Simulation summary

With PBE, we obtain for Fe1 Si3 [Fm-3m, #225] a density ρ of 4.660 g/cm3, an avg. NN distance r_NN of 2.531 Å, a cell parameter a of 5.845 Å and an average of the 8 shortest interatomic distances from the Si site of 2.531 Å.